First-principles data

Within r²SCAN, an O-substituted N dangling bond with two Si back-bonds near the Si3N4/polar GaN interfaces (2.5 Å into amorphous Si3N4 from interface 2 (N face, (000-1), of GaN)) (remark: one site in one model; its depth differs with its charge; not checked against measurements) is found to have a passivation energy relative to molecular O2 and N2, E_F at GaN mid-gap, negative when exothermic of -4.14 eV.